Computed values

| Compound | Theory | Remark | Diffusion barrier of the In_IrV_Ir pair [eV] |
|---|---|---|---|
| In diffusion in fcc Ir (bulk) | DFT-r2SCAN | this method missed its lab check | 2.62 |